RuCoCuAl (P4mm), +4.5% shear strain between [001] and [110] by HSE12s => calculated band-gap energy 0.00 eV
CsHTe (P21/m), at 2 GPa by DD-r²SCANH => calculated band-gap energy 2.74 eV
PbI4 (I-42m) by PBEsol+D3(BJ) => calculated band-gap energy 0.00 eV
NpSb2 (P4/nmm) by r2SCAN (remark: not the ground state) => calculated band-gap energy 0.00 eV
Cs4CrSe4 (I-42m) by PBEsol => calculated band-gap energy 0.59 eV
Cr4ZrSe8 (P-3m1), no spin by HSE06 => calculated band-gap energy 0.00 eV
TiAu4 (I4/m), +1% biaxial strain in the (001) plane by PBEsol => calculated band-gap energy 0.00 eV
Ti3Au5 (P4/mmm), +1.5% shear strain between [001] and [100] by PBEsol => calculated band-gap energy 0.00 eV
FeGeO2 (Cm) by rev-vdW-DF2 (remark: doubtful: the gap is so narrow that the bands may be crossed or inverted) => calculated band-gap energy 0.06 eV
In4NP2As (Pmm2) by PBEsol => calculated band-gap energy 0.00 eV
Na3Mn2BiO6 (C2), +1.5% biaxial strain in the (001) plane by HSE06 => calculated band-gap energy 2.31 eV
3R-Lu2CCl2, at 3 GPa by HSE06+D3 => calculated band-gap energy 1.69 eV